We ran HSE06 on LaCsTeS (space group #1) and found that its E_mix (ref. CsLaS2 and CsLaTe2, both R-3m) is 25.58 meV per atom.